Relaxed structures from a DFT study of the reaction RuO4* → RuO3* + O* on Ru/Si-terminated CsCl-type RuSi(110) precovered with 4.1 I per nm²

They can include metastable forms and reference structures, such as a clean host or a free molecule. Learned potentials proposed many of the starting structures, and made any amorphous part.

A slab (I4Ru32Si32), relaxed in rev-vdW-DF2 with the first 32 atoms held:
68
Lattice="10.1525 0 0 -3.3842 9.5719 0 0 0 22.5" pbc="T T F"
Ru 0.846 1.196 6
Si 3.384 1.196 6
Ru 5.922 1.196 6
Si 8.46 1.196 6
Si 0 3.59 6
Ru 2.538 3.59 6
Si 5.076 3.59 6
Ru 7.614 3.59 6
Ru -0.846 5.982 6
Si 1.692 5.982 6
Ru 4.23 5.982 6
Si 6.768 5.982 6
Si -1.692 8.375 6
Ru 0.846 8.375 6
Si 3.384 8.375 6
Ru 5.922 8.375 6
Si 0 0 8.072
Ru 2.538 0 8.072
Si 5.076 0 8.072
Ru 7.614 0 8.072
Ru -0.846 2.393 8.072
Si 1.692 2.393 8.072
Ru 4.23 2.393 8.072
Si 6.768 2.393 8.072
Si -1.692 4.786 8.072
Ru 0.846 4.786 8.072
Si 3.384 4.786 8.072
Ru 5.922 4.786 8.072
Ru -2.538 7.179 8.072
Si 0 7.179 8.072
Ru 2.538 7.179 8.072
Si 5.076 7.179 8.072
Ru 0.85 1.191 10.116
Ru 5.921 1.206 10.068
Ru 2.53 3.595 10.107
Ru 7.62 3.59 10.107
Ru -0.855 5.988 10.121
Ru 4.234 5.979 10.085
Ru 0.815 8.385 10.096
Ru 5.95 8.361 10.106
Si 3.404 1.182 10.202
Si 8.458 1.176 10.196
Si 0 3.588 10.186
Si 5.077 3.588 10.166
Si 1.689 6.003 10.197
Si 6.754 5.994 10.203
Si -1.692 8.379 10.225
Si 3.376 8.382 10.168
Ru 4.296 2.401 12.141
Ru 5.889 4.742 12.149
Ru 2.54 7.237 12.122
Ru 4.216 9.526 12.123
Ru 2.526 0.039 12.206
Si 6.813 2.327 12.168
Ru -0.807 2.427 12.188
Si 1.747 2.385 12.164
Ru 0.825 4.727 12.189
Si 8.407 4.804 12.19
Si 3.33 4.861 12.205
Si 0.024 7.172 12.224
Ru 7.619 7.156 12.21
Si 10.118 0.003 12.25
Si 5.064 7.171 12.352
Si 5.081 0.001 12.491
I -0.2 3.733 14.622
I 4.749 3.823 14.587
I 0.011 9.452 14.838
I 6.923 7.338 14.859
